{"formula": "Sc₄RuZnGa₂", "sg": "R-3m, #166", "xc": "PBEsol+DMFT", "largest lasting moment of a d shell in the paramagnet [μB]": 0.042, "largest instantaneous moment of a d shell [μB]": 1.474, "mass enhancement of the quasiparticles": 1.021}
{"formula": "Ba₂CuO₃", "sg": "Immm, #71", "xc": "PBEsol+DMFT", "largest lasting moment of a d shell in the paramagnet [μB]": 0.050, "largest instantaneous moment of a d shell [μB]": 0.689}
{"formula": "chalcopyrite AIS", "sg": "I-42d, #122", "case": "point defect Rh_Ag, 25% Rh", "xc": "PBEsol+DMFT", "largest lasting moment of a d shell in the paramagnet [μB]": 1.584, "largest instantaneous moment of a d shell [μB]": 1.757}
{"formula": "CrPd2O6", "sg": "C2/m", "case": "sheet, 1 layer", "xc": "PBEsol+DMFT", "largest lasting moment of a d shell in the paramagnet [μB]": 1.965, "largest instantaneous moment of a d shell [μB]": 2.350, "mass enhancement of the quasiparticles": 3.790}
{"formula": "Ti₄O₅", "sg": "I4/m, #87", "case": "point defect Ta_Ti, 25% Ta", "xc": "PBEsol+DMFT", "largest lasting moment of a d shell in the paramagnet [μB]": 0.214, "largest instantaneous moment of a d shell [μB]": 1.434}
{"formula": "Ba2SrFe2PbO9", "sg": "P-3m1", "xc": "PBEsol+DMFT", "largest lasting moment of a d shell in the paramagnet [μB]": 3.793, "largest instantaneous moment of a d shell [μB]": 3.949}
{"formula": "TiSi", "sg": "Cmcm", "case": "(010) surface, 4.7 Å film", "xc": "PBEsol+DMFT", "largest lasting moment of a d shell in the paramagnet [μB]": 0.179, "largest instantaneous moment of a d shell [μB]": 1.634, "mass enhancement of the quasiparticles": 1.262}
{"formula": "BaNi₂P₂O₈", "sg": "R-3, #148", "case": "point defect Si_P, 1 in 8", "xc": "PBEsol+DMFT", "remark": "not the ground state", "largest lasting moment of a d shell in the paramagnet [μB]": 1.864, "largest instantaneous moment of a d shell [μB]": 1.901}
{"formula": "(001) Ti₂Rh surface", "sg": "I4/mmm, #139", "case": "4.8 Å film", "xc": "PBEsol+DMFT", "largest lasting moment of a d shell in the paramagnet [μB]": 0.308, "largest instantaneous moment of a d shell [μB]": 1.682, "mass enhancement of the quasiparticles": 1.311}
{"formula": "MgLa₂CoC", "sg": "P4/mmm, #123", "xc": "PBEsol+DMFT", "largest lasting moment of a d shell in the paramagnet [μB]": 0.223, "largest instantaneous moment of a d shell [μB]": 1.526}
{"formula": "TiVO₄", "sg": "P2₁/m, #11", "xc": "PBEsol+DMFT", "largest lasting moment of a d shell in the paramagnet [μB]": 0.962, "largest instantaneous moment of a d shell [μB]": 1.580}
{"formula": "(100) Sc₂Mn₂CSi₂ surface", "sg": "I4/mmm, #139", "case": "7.5 Å film", "xc": "PBEsol+DMFT", "largest lasting moment of a d shell in the paramagnet [μB]": 2.989, "largest instantaneous moment of a d shell [μB]": 3.260}
{"formula": "TiMnFeCo", "sg": "F-43m, #216", "xc": "PBEsol+DMFT", "largest lasting moment of a d shell in the paramagnet [μB]": 3.264, "largest instantaneous moment of a d shell [μB]": 3.489}
{"formula": "(100) MgLaRhSi₂ surface", "sg": "I-4m2, #119", "case": "4.1 Å film", "xc": "PBEsol+DMFT", "largest lasting moment of a d shell in the paramagnet [μB]": 0.053, "largest instantaneous moment of a d shell [μB]": 1.110, "mass enhancement of the quasiparticles": 1.025}
{"formula": "Co₂AlSi₂", "sg": "P-3m1, #164", "case": "point defect Mg_Co, 1 in 12", "xc": "PBEsol+DMFT", "largest lasting moment of a d shell in the paramagnet [μB]": 0.071, "largest instantaneous moment of a d shell [μB]": 1.299}
{"formula": "HgMnF₆", "sg": "C2/m, #12", "xc": "PBEsol+DMFT", "largest lasting moment of a d shell in the paramagnet [μB]": 2.960, "largest instantaneous moment of a d shell [μB]": 3.112}
{"formula": "silver metavanadate (AgVO₃)", "sg": "P1, #1", "xc": "PBEsol+DMFT", "largest lasting moment of a d shell in the paramagnet [μB]": 0.071, "largest instantaneous moment of a d shell [μB]": 1.488}
{"formula": "MnSbTe", "sg": "P21/c", "xc": "PBEsol+DMFT", "largest lasting moment of a d shell in the paramagnet [μB]": 1.702, "largest instantaneous moment of a d shell [μB]": 2.417, "mass enhancement of the quasiparticles": 3.799}
{"formula": "VMn2Co", "sg": "Fm-3m", "case": "(110) surface, 4.0 Å film", "xc": "PBEsol+DMFT", "largest lasting moment of a d shell in the paramagnet [μB]": 3.191, "largest instantaneous moment of a d shell [μB]": 3.447}
{"formula": "(100) SrNbO₃ surface", "sg": "Pnma, #62", "case": "5.7 Å film", "xc": "PBEsol+DMFT", "largest lasting moment of a d shell in the paramagnet [μB]": 0.297, "largest instantaneous moment of a d shell [μB]": 1.484, "mass enhancement of the quasiparticles": 1.356}
{"formula": "Ta₂NbGaN", "sg": "Cmc2₁, #36", "xc": "PBEsol+DMFT", "largest lasting moment of a d shell in the paramagnet [μB]": 0.063, "largest instantaneous moment of a d shell [μB]": 1.698, "mass enhancement of the quasiparticles": 1.039}
{"formula": "Co₂PtCu₄Al₃", "sg": "P3m1, #156", "xc": "PBEsol+DMFT", "largest lasting moment of a d shell in the paramagnet [μB]": 0.954, "largest instantaneous moment of a d shell [μB]": 1.556}
{"formula": "(110) WRhPt surface", "sg": "I4mm, #107", "case": "3.9 Å film", "xc": "PBEsol+DMFT", "largest lasting moment of a d shell in the paramagnet [μB]": 0.109, "largest instantaneous moment of a d shell [μB]": 1.262, "mass enhancement of the quasiparticles": 1.077}
{"formula": "FePt₃Ga", "sg": "C2/c, #15", "xc": "PBEsol+DMFT", "largest lasting moment of a d shell in the paramagnet [μB]": 2.797, "largest instantaneous moment of a d shell [μB]": 2.950}